Computed values

According to r²SCAN+rVV10, rhombohedral LiTaO3(11-20) on top of rhombohedral LaAlO3(11-20) has a work of separation of 3.18 J/m², a shortest distance across of 1.91 Å and an interface dipole of 0.138 eV.

According to r²SCAN+rVV10 with HSE06 band edges, tetragonal Nb3Si2(110) on a tetragonal Ba2CaWO6(112) substrate (remark: this method failed a lab check: a barrier's change between two metals on one substrate) has an electron barrier of 0.205 eV and a hole barrier of 4.04 eV.

According to r²SCAN+rVV10 with HSE06 band edges, Fm-3m PbS(100) on Pna21 BiInO3(110) has a valence offset (film less substrate) of 2.24 eV and a conduction offset (film less substrate) of -1.16 eV.

According to r²SCAN, TaB2 on GaSb(001) has an interface energy of 1.38 J/m².